{"compound": "HfTiVTe6", "space_group": "P3m1", "method": "rev-vdW-DF2", "near-Fermi-level density of states (DOS, window half-width ≈ 0.2 eV) [states/eV per atom]": 0.566, "spin polarization around the Fermi energy [%]": 38.91, "maximum atom-resolved spin moment [μB]": 1.344}
{"compound": "1T-Nb2CS2", "method": "HSE06+D3(BJ)", "near-Fermi-level density of states (DOS, window half-width ≈ 0.2 eV) [states/eV per atom]": 0.235}
{"compound": "Sn3Zn2Te5", "space_group": "R-3m, No. 166", "method": "r2SCAN", "near-Fermi-level density of states (DOS, window half-width ≈ 0.2 eV) [states/eV per atom]": 0.142}
{"compound": "Ta2W3Ti2", "space_group": "R-3m, No. 166", "method": "rVV10", "near-Fermi-level density of states (DOS, window half-width ≈ 0.2 eV) [states/eV per atom]": 1.265}